Simulation summary

[DD-RSH-CAM] CuSrTeF (No. 129), F monovacancy: (0/+1) CTL above the VBM = 1.58 eV, (0/+1) CTL below the CBM = 1.66 eV, (-1/0) CTL above the VBM = 2.83 eV, (-1/0) CTL below the CBM = 0.41 eV
[r²SCAN with HSE06 band edges] Zn3MgS4 (No. 121), Li substituting for Mg: (-1/0) CTL above the VBM = 0.62 eV, (-1/0) CTL below the CBM = 3.00 eV
[DFT-r2SCAN] (010) Ga2Zr surface (No. 65), Ga termination above Zr: vertical relaxation of surface gallium (negative towards the centre of the slab) = -0.12 Å
[DD-RSH-CAM] BaSi7N10 (No. 7), P substituting for Si, site 2a at 0.42 0.03 0.34: (-1/+1) CTL above the VBM = 4.53 eV, (-1/+1) CTL below the CBM = 1.77 eV
[r²SCAN+rVV10] (010) Fe3Ba4Se10 surface (No. 14), Se termination above a half-occupied layer of Fe, Se, Se, Ba, Ba and FeSe2, from the bulk band edges: ionization potential = 4.83 eV
[DFT-r2SCAN] L10 FeNi (P4/mmm), (100) surface, ending in half a plane of Ni over Fe: azimuthally averaged tensile surface stress = 1.3 N/m
[r²SCAN with HSE06 band edges] PbNaB5O9 (No. 14), N substituting for O, site 4e at 0.43 0.63 0.73, in the growth that favours it most: midgap formation energy = 1.58 eV
[DFT-r2SCAN] Ga-1212 (GaCu2PrSr2O7), (310) surface, Cu termination above Sr and, on the other side, Cu termination above Ga: mean E_surf = 1.24 J/m2, mean surface stress (f_xx + f_yy)/2 (tension positive) = -0.1 N/m